bromine-passivated Si(100)-2×1 surface with one bromine atom on each dimer atom, etch step (*Si)2(*SiBr)SiBr + H2O(g) → (*Si)2SiBr(OH) + *SiHBr (H2O breaking the Si-Si dimer bond), cell area 1.18 nm² by r2SCAN+rVV10 (remark: this method missed its lab check on barriers) → E(TS) − E(adsorbed reactants) 1.85 eV, overall activation energy (maximum energy increase from any state to any subsequent state) 1.85 eV
Si₀.₅Ge₀.₅(100)-(2×1) with one Cl per dimer atom, etch step (*Ge)SiCl3 + Cl(g) → *Ge• + SiCl4(g) (Cl• breaking the last Si-Ge back bond, from the Si side; once the site has reacted with 2 Cl2), at a site where one Si atom starts bonded to Cl at 2.07, Cl at 2.07, Cl at 2.09, Cl at 2.68, Ge at 2.55 Å, 1.22 nm² cell by HSE06-D3(BJ)//r2SCAN+rVV10 (remark: this method missed its lab check on barriers; includes the strain of a crowded layer; one random arrangement of the alloy; semilocal DFT tends to lower or remove radicals' barriers) → forward activation barrier starting from the adsorbed reactant 0.55 eV
bare Cu(110) surface, reaction AlMe3 → AlMe2* + Me* (dissociative adsorption), 1.08 nm² supercell by rev-vdW-DF2//r2SCAN+rVV10 (remark: r2SCAN+rVV10 missed its lab check on barriers) → surface reaction barrier from the adsorbed reactant, E_act 0.10 eV, saddle-point energy relative to the separated reactants -1.18 eV, ΔE‡_rev 0.05 eV
Br-covered Re(0001) (3.8 Br atoms per nm² on the terrace), etch step *ReBr3 + *Br → ReBr4(g) (the Re is an adatom, and takes Br from the terrace), 1.05 nm² supercell by rev-vdW-DF2//r2SCAN+rVV10 (remark: not checked against measurements; a structure isn't fully relaxed; other bonds change too) → barrier height 0.22 eV
bare Co(0001), reaction WF5* → WF4* + F* (further dissociation; following WF6 → WF5* + F*; the grafted W is bonded to five Co of the surface), 0.84 nm² cell by RPBE//r2SCAN+rVV10 (remark: not checked against measurements) → forward activation energy -0.02 eV, ΔE‡_rev 0.41 eV
hydroxylated α-Al₂O₃(0001) slab carrying 15.3 bridging OH groups per square nanometre, reaction O-H* + SiHMe3 → O-SiMe3* + H2 (first ligand exchange), cell area 1.37 nm² by RPBE//r2SCAN+rVV10 (remark: r2SCAN+rVV10 missed its lab check on barriers) → E(TS) − E(adsorbed reactants) 2.33 eV, relative energy of the TS (separated reactants = 0) 2.59 eV, Ea,rev (from adsorbed products) 1.11 eV, overall energy barrier including desorption (largest rise from any state to a subsequent one) 2.59 eV
(101) face of α-cristobalite (SiO₂) bearing 4.9 single silanols (≡Si–OH) per square nanometre, reaction O-H* + La(iPrCp)3 → O-La(iPrCp)2* + iPrCpH (first ligand exchange), cell area 1.63 nm² by r2SCAN+rVV10 (remark: this method missed its lab check on barriers; crowded by its periodic images) → E(TS) − E(adsorbed reactants) 0.67 eV, relative energy of the TS (separated reactants = 0) -1.09 eV, Ea,rev (from adsorbed products) 0.53 eV
β-Si₃N₄(0001), surface coverage 6.0 NH₂ nm⁻² and 6.0 NH nm⁻², reaction N-H* + V(NMe2)4 → N-V(NMe2)3* + HNMe2 (first ligand exchange), 1.50 nm² supercell by RPBE//r2SCAN+rVV10 (remark: r2SCAN+rVV10 missed its lab check on barriers) → surface reaction barrier from the adsorbed reactant, E_act 2.24 eV, saddle-point energy relative to the separated reactants 2.73 eV, activation energy of the reverse reaction starting from the adsorbed products -0.14 eV
clean Ge(001)-2×1, reaction H2Se(g) → SeH* + H* (dissociative adsorption) at neighbouring atoms of two dimers in one row (bare Ge and bare Ge), 2.56 nm² cell by HSE06-D3(BJ)//r2SCAN+rVV10 (remark: r2SCAN+rVV10 missed its lab check on barriers) → surface reaction barrier from the adsorbed reactant, E_act 0.14 eV, saddle-point energy relative to the separated reactants -0.82 eV, ΔE‡_rev 0.92 eV
clean GaSb(110) surface, reaction Mg (adatom) + Ga (top layer) → Mg (top layer) + Ga (adatom) (an adatom's exchange into the top layer), 1.58 nm² supercell by rev-vdW-DF2//r2SCAN+rVV10 (remark: not checked against measurements) → highest minimum-to-saddle barrier 0.68 eV, reverse reaction barrier, largest minimum-to-saddle-point rise 0.54 eV
vitreous GeO₂, reaction Ge-O + NH3 → Ge-NH2 + H-O of one molecule with one Ge-O bond, bond length 1.76 Å at the one typical bond chosen, Ge–O bonds of the attacked Ge 1.74, 1.75, 1.76, 1.77 Å, leaving O with 2 Ge neighbours at an angle of 126° to the bond by r2SCAN on r2SCAN+rVV10 geometries (remark: barely checked against measurements; a learned potential made the glass; other bonds change too; probably about 0.2 eV too low, to judge by coupled cluster on molecules; the highest of 2 saddles; includes the molecule's move from another atom, where it may react more easily; the attacked bond doesn't fully break; a higher saddle may lie on the way) → energy barrier relative to the most stable pre-reaction complex at the bond 1.80 eV
sphalerite-type ZnS(110), clean surface, etch step *ZnCl + HCl(g) → *ZnCl-Cl + H (on 1 S) (HCl splitting its H-Cl bond; once the site has reacted with 1 HCl), 1.22 nm² supercell by HSE06-D3(BJ)//r2SCAN+rVV10 (remark: not checked against measurements; a barrierless path may exist; a higher saddle may lie on the way; the saddle covers only a later part of the step) → forward activation barrier starting from the adsorbed reactant 0.43 eV, transition-state energy vs. reactants at infinite separation -0.25 eV
bare ZrO₂(1̄11) in the monoclinic phase, reaction AlMe2(OiPr) → AlMe(OiPr)* + Me* (dissociative adsorption), cell area 1.33 nm² by r2SCAN+rVV10 (remark: this method missed its lab check on barriers) → E(TS) − E(adsorbed reactants) 0.65 eV, relative energy of the TS (separated reactants = 0) -2.67 eV, barrier ΔE‡ to the back reaction 0.32 eV
clean GaN(101̄0) surface, reaction Mg(C5H5)2(g) → MgC5H5* + C5H5* (dissociative adsorption; MgC5H5 goes to the N atom and C5H5 to the Ga atom) at two top atoms that face each other across a trough (bare Ga and bare N), 1.32 nm² supercell by r2SCAN+rVV10 (remark: this method missed its lab check on barriers; a higher saddle may lie on the way; a lower path may exist; crowded by its periodic images; the saddle covers only a later part of the step) → E_act, measured from the start of the reaction coordinate 0.43 eV, saddle-point energy relative to the separated reactants -2.28 eV
unpassivated MgO(100) surface, ligand transfer O* + Htfac → O-H* + tfac* (tfac = trifluoroacetylacetonate), which hands tfac to a top Mg atom (originally bonded to 5 O), 1.41 nm² supercell by r2SCAN+rVV10 (remark: not checked against measurements; no saddle was found; the barrier from the intact adsorbed state is unknown) → transition-state energy relative to the initial state of the path 0.00 eV
clean GaP (001) 2×4 mixed-dimer structure, reaction AsH2C(CH3)3(g) → AsHC(CH3)3* + H* (dissociative adsorption; AsHC(CH3)3 goes to the Ga atom and H to the P atom) at the two atoms of one dimer (bare Ga and bare P), cell area 2.36 nm² by RPBE//r2SCAN+rVV10 (remark: r2SCAN+rVV10 missed its lab check on barriers) → E(TS) − E(adsorbed reactants) 0.76 eV, relative energy of the TS (separated reactants = 0) 0.55 eV, barrier ΔE‡ to the back reaction 1.02 eV